At the SevenNet-l3i5 (machine-learned potential) level, Ni2CuAl2 (space group P3m1) shows a volume per atom of 13 Å³/atom.